Formula & Case & Method & Remark & Standard deviation of the initial-state Ga 1s core-level shift across atoms [eV] & Lowest Ga 1s binding energy relative to the mean over Ga atoms (initial state) [eV] & ΔBE_max(Ga 1s) (initial-state approximation, referenced to the site average) [eV] \\
\hline
amorphous In-Ga mixed oxide with a molar In-to-Ga ratio of 1:1 & 36 Ga atoms, defect-free, quenched sample 5 & DFT-r2SCAN & not checked against measurements; a learned potential made the glass & 0.24 & -0.46 & 0.43 \\